When C_{Si} in β-Si3N4 in P63/m (charge -1, spin 1/2, about C1 symmetry, nucleus: N with 2 Si at 1.62 to 1.63 Å, 2.43 Å from the atom with the most spin) is calculated with DFT-HSE06 (remark: this charge is never the stable one), the atomic p spin population ρp (PAW sphere) is 0.021 electrons.
When the C_{Si}-F_{O} associate in α-quartz SiO2 (charge 0, spin 1/2, about C1 symmetry, nucleus: O with 2 Si at 1.61 Å, 3.76 Å from the atom with the most spin) is calculated with DFT-HSE06, the atomic p spin population ρp (PAW sphere) is 0.002 electrons.
We ran DFT-HSE06 on the Sn_{Hf}-v_{O} associate in monoclinic HfO2 in P21/c (charge +1, spin 1/2, on the O site with 3 Hf at a mean 2.08 Å, about C1 symmetry, nucleus: O with 2 Hf at 2.01 to 2.07 Å and 1 Sn at 2.17 Å, 2.17 Å from the atom with the most spin) (remark: this charge is never the stable one) and found that its atomic p spin population ρp (PAW sphere) is 0.091 electrons.
We ran DFT-HSE06 on the N_{O}-N_{O} associate in corundum (Al2O3) (charge +2, spin 1, about C1 symmetry, nucleus: N with 1 N at 1.28 Å and 3 Al at 1.94 to 2.25 Å, part of the defect and with the most spin) and found that its atomic p spin population ρp (PAW sphere) is 0.536 electrons.